Ru(0001) (clean surface), C atom (in C9H9O3Ru; bonded to 3 C and Ru, and to Ru of the surface) of the adsorbed product of the step Ru(dmbd)(CO)3 → C9H9O3Ru* + H* (Ru(dmbd)(CO)3 dissociates at a C-H bond of one of the diene's methyls; dmbd = 2,3-dimethylbutadiene), 0.99 nm⁻² coverage by r2SCAN on r2SCAN+rVV10 geometries (remark: the product may have lower forms) -> initial-state Bader charge of C (no core hole) -0.19 e, q_Bader(C) with the core hole (hole charge included) -1.18 e, adsorbate Bader electron gain in the core-hole state (overstates charge transfer) 0.76
bare (100) face of TiN, C atom (bonded to H, C and N; 3.0 Å above the adsorbate-free surface's top heavy atom) of intact adsorbed imidazole, 0.86 nm⁻² coverage by r2SCAN on r2SCAN+rVV10 geometries -> initial-state Bader charge of C (no core hole) 0.56 e
Si(100)-(2×1) with two Cl atoms per dimer, one at each end, C atom (bonded to 3 H and N; one of 2 alike) of intact adsorbed 1,3-dimethylimidazol-2-ylidene, 0.85 nm⁻² coverage by r2SCAN on r2SCAN+rVV10 geometries (remark: a bond of the surface opens) -> initial-state Bader charge of C (no core hole) 0.40 e, q_Bader(C) with the core hole (hole charge included) -0.79 e, adsorbate Bader electron gain in the core-hole state (overstates charge transfer) 0.19, range of initial-state C 1s core-level shifts among like atoms (max − min) 0.30 eV
gaseous pentamethylcyclopentadiene (C5Me5H), C atom (bonded to 3 H and C; C-C 1.53 Å), isolated molecule by r2SCAN on r2SCAN+rVV10 geometries -> initial-state Bader charge of C (no core hole) 0.03 e, q_Bader(C) with the core hole (hole charge included) -1.08 e